Simulation summary

amorphous InGaZnO$_4$ (a-InGaZnO$_4$), O atom (bonded to 2 In and 2 Zn; 2.75 Å from the defect) at interstitial H (charge +1; as a hydroxyl; nearest metals Zn at 2.3 Å, In at 2.5 Å, In at 2.6 Å, Ga at 2.8 Å and Zn at 3.0 Å) by HSE06 on r2SCAN geometries (remark: such values missed their lab check; a learned potential made the glass; the sign means little, as η is near 1) -> quadrupole coupling C_Q of ¹⁷O -2.21 MHz